Computed values

Formula & Symmetry & Case & Theory & Remark & Result \\
\hline
splitting of GeF₃-OSiH₃ (model cluster for the oxide of SiGe) at its Ge–O bond by HF together with H₃O⁺ in aqueous medium & - & 3 extra explicit H2O, [preassociated etchant] = 1 M, associative mechanism & ωB97M-V/SMD//B3LYP-D4 & this method missed its lab check; the vibrations don't confirm a saddle & electronic energy of the fourth transition structure (breaking of the Ge–O bond) measured from the reactants at infinite separation -70.0 kJ/mol \\
CCC adsorbed on the Si-terminated TiSi(210) surface (b < c < a) & - & - & optB88-vdW//rev-vdW-DF2 & the same calculation in rev-vdW-DF2 missed its lab check & formation energy referenced to gas-phase CH₄ and H₂ 4.84 eV \\
isolated neutral Be–Pb diatomic system & - & zero of energy at infinitely separated atoms, lowest electronic state obtained & scalar-relativistic r²SCAN & not checked against measurements & two-body interaction energy at 0.15 Å separation 9429.3 eV; two-body interaction energy at 0.2 Å separation 5252.3 eV; two-body interaction energy at 0.25 Å separation 3263.5 eV; two-body interaction energy at 0.3 Å separation 2162.2 eV; two-body interaction energy at 0.35 Å separation 1481.3 eV; two-body interaction energy at 0.4 Å separation 1044.0 eV \\
monoclinic HfO2 & P21/c & F on O's site, in its lowest form at each charge & HSE06 & not checked against measurements & E(0/-) - E_VBM 5.62 eV; ∂(ε(0/-1) − E_VBM)/∂P 12 meV/GPa; pressure coefficient of the depth of the (0/-1) charge transition level below the conduction band edge -12 meV/GPa \\
I adatom overlayer on Co/Si-terminated CoSi₂(110) & - & lateral cell area: 1.21 nm² & harmonic free energies on r²SCAN+rVV10//rev-vdW-DF2 & not checked against measurements; rough, and ignores reactions; a lower bound, as no denser layer was counted & coverage in equilibrium with 10 Pa of I2 at 200 °C 7.4 per nm²; coverage in equilibrium with 10 Pa of I2 at 300 °C 7.4 per nm² \\
amorphous InGaZnO₄ (a-InGaZnO₄) & - & In atom (bonded to 5 O; 2.12 Å from the defect) at an O vacancy holding one H (charge +1; as H on metal; the missing O was bonded to 3 In and 1 Ga; nearest metals In at 1.9 Å, In at 2.1 Å, Ga at 2.4 Å, In at 2.4 Å and Ga at 3.3 Å) & LAK on r²SCAN geometries & such values missed their lab check, which had only other elements; a learned potential made the glass; includes a lasting rearrangement of the glass; the sign means little, as η is near 1 & ¹¹⁵In nuclear quadrupole coupling constant (C_Q) 173 MHz \\
B_i at the Al₃Sc(111)/Ti(0001) CSL interface & - & 1 solute per 0.87 nm², 1:4 surface unit cell match, twist angle 0°, Ti strain -1.6% and -1.6% & r2SCAN & this method missed its lab check; an idealized interface, with no sites tried inside the Ti; a lower, rearranged form isn't counted; the conductor would break within itself first & Rice-Wang change in work of separation per solute atom, solute on the Al₃Sc fracture surface (negative if embrittling) 0.22 eV; change in ideal work of separation per unit area on solute segregation, solute remaining on the Al₃Sc surface 0.04 J/m^2 \\
silicon-doped wurtzite Al₀.₇₅Sc₀.₂₅N (12.5% of the cation sites) with 4.17% compensating cation vacancies & - & zero external stress, random alloy modelled by one Al₂₈Sc₁₂Si₆N₄₈ SQS & r2SCAN & the same calculation in HSE06 missed its lab check & calculated band-gap energy (counting any defect levels) 2.9 eV \\
isolated neutral Si–Ag diatomic system & - & lowest-energy state found, ratio of the interatomic potential to the unscreened nuclear repulsion & scalar-relativistic r²SCAN & not checked against measurements & screening function at an interatomic distance of 0.5 Å 0.0647; screening function at an interatomic distance of 0.6 Å 0.0445; screening function at an interatomic distance of 0.7 Å 0.0318; screening function at an interatomic distance of 0.8 Å 0.0230; screening function at an interatomic distance of 0.9 Å 0.0158; screening function at an interatomic distance of 1 Å 0.0107 \\
initially bare Al(111), after adsorbing 14.5 F per nm² & - & 0.83 nm² cell & r²SCAN+rVV10 & a rebuilt layer, which a real surface needn't reach & back-bond scission count per cell 23 \\
silanol-terminated SiO₂ (α-cristobalite, (101) face) with 4.9 single ≡Si–OH sites per nm² & - & surface O atom (bonded to H and Si, and to Ru of the adsorbate; 0.3 Å below the adsorbate-free surface's top heavy atom) beside the adsorbed product of the step O-Ru(C5H5)* + H2 → O-RuH* + CpH (earlier: RuCp2 binds at O-H and loses Cp as CpH), coverage = 0.61/nm2 & r²SCAN on r²SCAN+rVV10 geometries & the product may have lower forms & Bader charge on O in the ground state -1.45 e; Bader charge on O in the core-hole state, including the charge of the hole -0.87 e \\
α-PbO₂-type TiO₂ co-doped with 1 Y on Ti sites and 1 Cl on O sites in 8 formula units & - & most favorable arrangement found, P1 symmetry, no external stress & r²SCAN+rVV10 & not checked against measurements; the α-PbO2-type cell is partly reconstructed; functionals give different forms of the α-PbO2-type cell; the α-PbO2-type cell's phonons weren't tested & mean bond distance around Y 2.284 Å; effective coordination number of Y 5.9; mean bond distance around Ti 1.917 Å; effective coordination number of Ti 4.8 \\
Nb on Hf's site in a stack of monoclinic HfO2(010) between TiN(001) electrodes with 3.7 more O per nm² & - & 2.9 Å from the electrode's outer plane at interface 1, at a site bonded to 6 O, 9.4×10¹³ per cm² & LAK & one site in one model & number of electrons donated to the metal gate by the defect, Bader partitioning 0.41; Bader charge of the Nb atom 2.89 e \\
gaseous MoF2(NH2)⁻ & - & triplet, anion of: amidodifluoromolybdenum & r²SCAN-D4//ωB97X-D3(BJ) & a ground state's spin is unsure & electronic energy difference E(quintet) − E(triplet) 0.05 eV \\
aqueous cleavage of the Si-Si bond of Si(BH3⁻)(SiH3)(OH)-SiH3 (a cluster model of silicon with boron) by OH⁻ & - & 3 additional explicit H₂O, etchant at 1 mol L⁻¹, associative reaction path & r²SCAN-D4/SMD//B3LYP-D4 & this method missed its lab check; continuum solvation is poor at so high a charge & Gibbs energy change ΔG for forming the prereaction complex from the separated reactants at 25 °C 3.9 kJ/mol; ΔG_TS1 relative to the sum of the isolated reactants (Si–O bond making, T = 25 °C) 73.8 kJ/mol; free energy of intermediate 1 (adduct) at 25 °C with respect to the separated reactants 66.0 kJ/mol; relative Gibbs energy ΔG of INT2 (bond cleaved, incoming group bound to the central atom, 25 °C, separated reactants as zero) 19.0 kJ/mol; free energy of the H-transfer transition state TS3 relative to the isolated reactants at 25 °C 12.4 kJ/mol; Gibbs free energy change from the separated reactants to the product complex at 25 °C -67.6 kJ/mol \\
reaction [Hf(OH)₆]²⁻ + H₃PO₄ ⇌ [Hf(HPO₄)(OH)₄(H₂O)]²⁻ + H₂O in aqueous solution & - & ligand, in any protonation state: phosphate & ωB97M-V/SMD//B3LYP-D4 with 12 explicit outer waters & not checked against measurements, and ωB97M-V/SMD's mean absolute error on binding constants is 1.8 log units; a structure keeps a stray imaginary mode & log K value for the reaction at 25 °C 14.1; ΔG° of reaction at 25 °C -80.2 kJ/mol \\
reaction 3 Ir(acac)(CO)2(g) + 10 SiH3Cl(g) → Ir3Si5(s) + 3 CH3C(O)CHCCH2(g) + 5 SiCl2(g) + 3/2 CO2(g) + 9/2 CO(g) + 15 H2(g) + 3/2 H2O(g) & - & acac: acetylacetonate & rev-vdW-DF2 & this method missed its lab check, putting depositions too far uphill & ΔE_rxn (electronic) 8.73 eV; reaction free energy ΔG(T = 200 °C, pi = 1 bar for each gas) -3.60 eV; reaction free energy ΔG(T = 300 °C, pi = 1 bar for each gas) -5.88 eV; reaction free energy ΔG(T = 400 °C, pi = 1 bar for each gas) -8.18 eV \\
non-crystalline AlN & - & reaction Al-N + HF → Al-F + H-N of one molecule with one Al-N bond, single representative site, r(Al–N) = 1.86 Å, 4 N on the attacked Al, 4 Al on the leaving N, angles to the bond 84°/112°/136° & r²SCAN on r²SCAN+rVV10 geometries & the same calculation in r2SCAN+rVV10 missed its lab check on reaction energies; a learned potential made the glass; other bonds change too; the search is unsure in glasses with a metal; the molecule falls apart with no barrier; the attacked bond doesn't fully break & energy of reaction from the separated gas molecule and glass, negative when energetically favored 0.12 eV \\
bare Au(111) surface & - & ordered monolayer of the phosphonic acid C18H39O3P (R-PO(OH)2 → RPO3H* + ½ H2, R = octadecyl), areal density 3.92 nm⁻², 2-molecule supercell & r²SCAN+rVV10 on rev-vdW-DF2 geometries & this kind of calculation missed its lab check; such changes were mostly too negative; without the herringbone reconstruction & WF shift vs. uncoated substrate -0.70 eV \\
amorphous indium gallium zinc oxide with an atomic ratio of In:Ga:Zn = 5:1:6 & - & O atom (neighbours Ga at 1.86 Å (which has 4 O), Zn at 2.03 Å (3 O), In at 2.15 Å (6 O), Zn at 2.45 Å (5 O); 3.5 Å from the defect) at an O vacancy holding one H (charge -1; as H on metal; the missing O was bonded to 2 In and 2 Zn; nearest metals Zn at 1.8 Å, In at 2.0 Å, Zn at 2.3 Å, In at 2.7 Å and In at 3.7 Å) & r2SCAN & not checked against measurements; a learned potential made the glass; it may ionize in a larger cell; metals trap two of the electrons, and in HSE06 such forms are almost never as stable as charge +1; without the cell's charged background, about 0.2 eV higher per unit of positive charge; with the core hole its sign may differ & O 1s BE shift (initial state only) vs. mean O BE of the defect-free film -0.41 eV; initial-state ΔBE(O 1s) vs. the same atom without the defect -0.70 eV \\
transition state for gas-phase oxidative addition of NH₃ to CuCl to give CuH(NH₂)Cl & - & reaction in the triplet state & ωB97X-D3(BJ) & - & imaginary-mode wavenumber (magnitude) 1640 1/cm; sum of Hirshfeld atomic charges Σq over the fragment from reactant 1 0.04 e; Nα − Nβ on the first reactant fragment 1.16 \\
reaction Ti(C2H5)CpCl2* → TiCpCl2* + C2H5* on Al-terminated γ-TiAl(110) & - & - & harmonic transition-state theory on r²SCAN+rVV10//rev-vdW-DF2 & the same calculation in rev-vdW-DF2 missed its lab check on barriers; the energy of spin polarization is rev-vdW-DF2's; the program warned about an electronic state; the barrier may be far too high, as the path may not begin at the reactant's lowest pose; the slab's lower magnetic state isn't used & log10 of the forward rate constant in s⁻¹ at 200 °C -1.7; log10 of the forward rate constant in s⁻¹ at 300 °C 1.0; log10 of the forward rate constant in s⁻¹ at 400 °C 2.9; base-10 logarithm of the per-site reverse rate constant in s⁻¹ at 300 °C and unit coverages -4.4 \\
Ru(0001), with a quarter layer of O in hcp hollows (2×2) & - & Ge atom (in Cl2Ge; bonded to 2 Cl, and to O and Ru of the surface) of reacted GeCl4 (split into Cl2Ge (on O and Ru) and 2 × Cl (on Ru)), coverage 0.99 per nm² & RPBE ΔSCF on r²SCAN+rVV10 geometries & not checked against measurements; a 3p hole stands in for the 3d one; other products may be lower & Ge 3d5/2 BE shift from Ge with 4 bonded Cl neighbors in GeCl₄ vapor (WF of the adsorbate-free surface added) -4.09 eV \\
Mo & Im-3m & under a constant hydrostatic tension of 2 GPa, in tension along [111], other stresses relaxed, stress and strain counted from the hydrostatic state & r2SCAN & - & enthalpy change ΔH at a tensile strain of 15% 198.9 meV atom⁻¹; enthalpy change ΔH at a tensile strain of 17.5% 256.2 meV atom⁻¹; enthalpy change ΔH at a tensile strain of 20% 318.5 meV atom⁻¹ \\
the gas-phase reaction BMe2(acac) → BMe(acac) + Me & - & acac: acetylacetonato & a collision-limit estimate on ωB97M(2)//PBE0-D3(BJ) & not checked against measurements & maximum possible log10 k∞ at 200 °C, k∞ in s⁻¹ -7.4; maximum possible log10 k∞ at 300 °C, k∞ in s⁻¹ -2.8; maximum possible log10 k∞ at 400 °C, k∞ in s⁻¹ 0.3 \\
the gas-phase dissociative ionization e⁻ + LaCl2(NMe2) → LaCl2 + NMe2⁺ + 2 e⁻ & - & - & PBE0-D3(BJ)//ωB97X-D3(BJ) & not checked against measurements; a ground state's spin is unsure; the ion is taken intact, though it has a lower isomer & reaction threshold energy from thermochemistry at 0 K 12.28 eV \\
epi-GaP on (001) Si with no strain relaxation & - & P atom (bonded to 4 Ga at 2.36 to 2.37 Å; 6.8 Å into the GaP from the interface) in a stack & HSE06 ΔSCF & atoms' shifts narrowly missed their lab check; one small model of the interface & phosphorus 2p binding energy minus its average over the interior of the GaP -0.01 eV \\
unsupported 5-cation-layer ZrO₂ (111) slab cleaved from the cubic Fm-3m phase & - & clean surface, symmetry-constrained & r²SCAN+rVV10 & not checked against measurements; keeps its phase only while its symmetry is held & mean d(M–O_3c) at the surface 2.22 Å; Bader partial charge averaged over surface oxygen atoms bridging 3 cations -1.35 e; mean d(M–O_4c) at the surface 2.19 Å; Bader partial charge averaged over surface oxygen atoms bridging 4 cations -1.35 e \\
gaseous SnClBr & - & name: bromochlorotin & r²SCAN-D4//ωB97X-D3(BJ) & not checked against measurements & first vertical ionization energy 9.74 eV; IE_ad 9.58 eV; vertical first electron affinity 1.47 eV; EA_adiab 1.71 eV; first VDE of the corresponding monoanion 1.81 eV \\
amorphous Ga-Zn oxide (Ga:Zn = 2:1) & - & O atom (bonded to 3 Ga; 2.88 Å from the defect) at an O vacancy holding one H (charge +1; as H on metal; the missing O was bonded to 3 Ga; nearest metals Ga at 1.8 Å, Ga at 2.0 Å, Ga at 2.3 Å, Ga at 3.3 Å and Zn at 3.4 Å) & r2SCAN & such values missed their lab check; a learned potential made the glass & ¹⁷O C_Q 6.33 MHz; η (EFG) 0.34 \\
third intermediate in the aqueous cleavage of the Si-N bond of SiF3-NHSiH3 (a cluster model of silicon nitride) by water (helped by NH4⁺) & - & 3 further explicit waters, etchant at 1 mol/L, associative path; at this point: adduct & ωB97M-V/SMD//B3LYP-D4 & - & Si-N WBO (bond to leaving group) 0.44; IAO atomic charge at the Si centre 2.00 e; IAO atomic charge on the departing N atom -0.94 e; Si-O Wiberg bond order (new bond) 0.74 \\
SiClF* dissociation into SiCl* and F* on Si-terminated C54 TiSi₂(111) with 17.6 Si adatoms per nm² & - & lateral cell area: 1.36 nm² & harmonic transition-state theory on optB88-vdW//rev-vdW-DF2 & the same calculation in rev-vdW-DF2 missed its lab check on clean surfaces' barriers; the surface itself rearranges; the layer rearranges into a lower form than its reference; the layer has a lower arrangement that the search missed; the search may have missed a lower arrangement of the layer & log10 of the forward rate constant in s⁻¹ at 200 °C 0.8; log10 of the forward rate constant in s⁻¹ at 300 °C 2.9; log10 of the forward rate constant in s⁻¹ at 400 °C 4.4 \\